intermetallic Ca3Mg2Ag (C2/m, no. 12), neutral Mg-on-Ca antisite defect (next to 3 Ag, 6 Ca and 5 Mg), relative to the pure elements, supercell of 36 atoms by DFT-PBEsol -> ΔE_f 0.31 eV
Zr2TiNb3N6 (zirconium titanium niobium nitride) (P3m1, no. 156), neutral N-site vacancy (site 1 of 6), relative to the pure elements, supercell of 48 atoms by PET-OMAD-S (machine-learned potential) -> ΔE_f 2.90 eV